Simulation summary

compound & symmetry & case & method & unit-cell parameter a [Å] & unit-cell parameter c [Å] & ρ [g cm⁻³] & average distance from each atom to its closest neighbor [Å] & smallest first-neighbour distance of selenium [Å] & maximum first-shell Se–neighbour separation r$_{max}$ [Å] \\
\hline
Zr5Se8Te2 & P3m1 & -1% biaxial strain in the (0001) plane & r2SCAN+rVV10 & 3.788 & 31.80 & 5.644 & 2.713 & 2.664 & 2.695 \\